DFT results

4H-SiC in P6₃mc, Ca at the C position, Wyckoff 2b site, 4-fold coordinated by Si, mean neighbour distance 1.88 Å
functional: HSE06
distance from the Ca atom to its nearest neighbour, C (charge -2): 2.49 Å
displacement of the Ca atom from the lattice site (charge -2): 0.85 Å